DFT-HSE06 predicts that monoclinic Rb2MoO4 (rubidium molybdate) in C2/m, monoclinic has a calculated band gap of 5.97 eV.

DFT-HSE06 predicts that orthorhombic Cu4Se3Br in Pmn2_1, orthorhombic has a calculated band gap of 0.00 eV.

DFT-HSE06 predicts that monoclinic RbTaOBr2Cl2 in C2, monoclinic has a calculated band gap of 3.38 eV.

DFT-r2SCAN predicts that monoclinic YScW2N6 in C2/c, monoclinic has a calculated band gap of 2.28 eV.